Calculated properties

With r2SCAN on r2SCAN+rVV10 geometries, we obtain for a surface N atom (bonded to 3 Al, and to Al of the adsorbate; 1.7 Å below the adsorbate-free surface's top heavy atom) beside the adsorbed product of the step N-AlEt2* + N2H4 → N-AlEt(NHNH2)* + C2H6 (earlier: AlEt3 monomer binds at N-H and loses Et as C2H6) on NH₂/H-terminated AlN(101̄0) (one NH₂ on each top-layer Al, one H on each top-layer N) (adsorbate coverage of 1.08 per nm²) (remark: the product may have lower forms) a Bader charge of N (ground state) of -2.40 e and a Bader charge of N (with the core hole, counting its charge) of -1.77 e.

With r2SCAN+rVV10, we obtain for one N2 molecule in amorphous Y₂Si₂O₇ network (static geometry at the minimum-energy site of one simulation cell, centre 2.6 Å from the closest atom of the guest-free glass, closest contact N···O = 2.52 Å) (remark: a learned potential made the glass) a harmonic wavenumber of the guest with the glass held still (highest mode) of 2450 cm-1, a harmonic wavenumber of the guest with the glass held still (2nd highest mode) of 250 cm-1, a harmonic wavenumber of the guest with the glass held still (3rd highest mode) of 220 cm-1, a harmonic wavenumber of the guest with the glass held still (4th highest mode) of 180 cm-1, a harmonic wavenumber of the guest with the glass held still (5th highest mode) of 160 cm-1 and a harmonic wavenumber of the guest with the glass held still (6th highest mode) of 110 cm-1.

Calculations on inward diffusion of N at the Mo(111) surface (the most weakly bound atom of an adsorbed layer of 5.8 N atoms/nm² (3 per cell), with the others left on the surface, from its most stable site on the surface to that up to 2.15 Å deep) with r2SCAN+rVV10 + harmonic transition-state theory on rescaled rev-vdW-DF2 geometries and vibrations (remark: not checked against measurements) yield a log10 of the rate constant in s⁻¹ (200 °C) of -17.0, a log10 of the rate constant in s⁻¹ (300 °C) of -11.8 and a log10 of the rate constant in s⁻¹ (400 °C) of -8.2.

Calculations on an O atom (bonded to 2 Ga and 1 Zn; 2.79 Å from the defect) at interstitial H (charge -1; as H on metal; nearest metals Ga at 1.5 Å, Zn at 2.2 Å, Ga at 2.7 Å, Ga at 3.2 Å and Zn at 3.7 Å) in amorphous Ga-Zn oxide (Ga:Zn = 2:1) with HSE06 on r2SCAN geometries (remark: such values missed their lab check; a learned potential made the glass; usually not the lowest form at this charge) yield a quadrupole coupling C_Q of ¹⁷O of 5.26 MHz.

Calculations on N on O's site with added H near the interface of amorphous Al2O3 on amorphous InGaZnO4 (6.6 Å into the amorphous InGaZnO4 from interface 2) with DFT-HSE06 (remark: one site in one model; includes a wider rearrangement of the stack; the passivant doesn't stay bonded at the defect; not checked against measurements) yield a binding energy (positive if bound) relative to a free H atom (Fermi level at the CBM of amorphous InGaZnO4) of 3.29 eV.

Calculations on an ordered monolayer of the phosphonic acid C18H39O3P (R-PO(OH)2 → RPO3H* + ½ H2, R = octadecyl) on unmodified copper (110) (3.19 molecules per square nanometre, with 2 in the computational cell) with rev-vdW-DF2 (remark: this kind of calculation missed its lab check) yield a monolayer thickness (from the uncoated surface's top atom to the molecules', not counting H) of 16.2 Å.

With DFT-HSE06, we obtain for interstitial Fe in O2 Zr1 (space group #29) (remark: a lower state may be missing; less sure for a partly filled d or f shell; the host's gap may be too narrow; this method missed its lab check) a transition level above valence band (-1/-2) of 5.12 eV and a transition level below conduction band (-1/-2) of 0.41 eV.

With rev-vdW-DF2//r2SCAN+rVV10, we obtain for the etch step (*O)SiF2(CH3) + HF(g) + NH3(g) → *OH + NH3(g) + SiF3(CH3)(g) (HF breaking the last Si-O back bond, with NH3 as the proton's relay) on OH-terminated SiO₂(101) (α-cristobalite, single silanols, 4.9 OH nm⁻²) (cell area 1.63 nm²) (remark: not checked against measurements) a reaction energy (from the separated reactants to the separated products) of 0.02 eV, a reaction energy (from the separated reactants to the separated products, at the best site found) of -0.09 eV, a reaction energy (from the separated reactants to the adsorbed products, before desorption) of -1.10 eV and a desorption energy of both gaseous products of 1.12 eV.

With ωB97M-V/C-PCM//B3LYP-D4, we obtain for the cleavage by aqueous HCl of the Sn–N bond in a Sn(OH)₃-NHSn(OH)₃ cluster modeling the oxidized surface of tin nitride (explicit solvation by 3 extra waters, 1 molar etchant in preassociated form, bond from metal to entering group formed first) (remark: this method missed its lab check; the change with temperature is unreliable; the metal has fewer neighbors than in many solids, so may react far more easily than its film; the metal may hold too few waters; ωB97M-V's barriers on metals are below measured ones; forms with a further bridge, which can be much lower, were left out) a log10 of the Eyring rate per bond in s⁻¹ (80 °C, 1 mol/L of preassociated etchant) of 2.0.

With DFT-r2SCAN, we obtain for an O atom (bonded to 1 In, 1 Ga and 1 Zn at 1.83 to 2.17 Å) in amorphous 2:1:1 indium-gallium-zinc oxide (defect-free, melt-quenched sample 8) (remark: such values missed their lab check; a learned potential made the glass) a quadrupole coupling C_Q of ¹⁷O of 2.25 MHz and a field-gradient asymmetry η of 0.42.

With DD-r2SCAN, we obtain for Al replacing Ga complexed with a Zn vacancy defect in Ga1 In1 O4 Zn1 (space group #10) (ordered cations, spin moment of 1 μB in the -1 charge state and 0 μB in the -2 charge state) (remark: one charge is never the lowest (negative U); the carrier changes its orbital on the way; such barriers missed their lab check, and real ones can be far lower) a classical capture barrier from the configuration-coordinate curves (electron capture at charge -1) of 0.10 eV, a Marcus capture barrier (electron capture at charge -1) of 0.18 eV and a Marcus capture barrier (hole capture at charge -2) of 0.05 eV.

With DFT-r2SCAN, we obtain for Cd1 Te1 (space group #216) (fully relaxed (001)[100] shear deformation) a strain energy (at 28% shear strain) of 214.2 meV/atom.